Computed values

According to HSE06 on r²SCAN geometries, an O atom (bonded to 1 In and 2 Ga; 3.14 Å from the defect) at an O vacancy (charge 0; the missing O was bonded to 2 In and 1 Ga; nearest metals In at 1.4 Å, Ga at 1.7 Å, In at 2.2 Å, Ga at 3.7 Å and Ga at 3.7 Å) in a-InGaZnO4 (remark: such values missed their lab check; a learned potential made the glass) has a ¹⁷O quadrupolar coupling constant C_Q of 5.30 MHz.